Calculated properties

Within PBEsol ΔSCF on r²SCAN+rVV10 geometries, a surface Ta atom (bonded to H and 10 Ta; level with the adsorbate-free surface's top heavy atom; one of 4 alike) beside reacted H2S (split into S (on Ta) and 2 × H (on Ta)) on pristine Ta(110) (0.81 nm⁻² coverage) (remark: other products may be lower) is found to have a core-level Ta 4f7/2 binding energy (from the Fermi level, calibrated to one measured line) of 21.90 eV and a core-level Ta 4f7/2 binding-energy shift (relative to the substrate's own line) of 0.34 eV.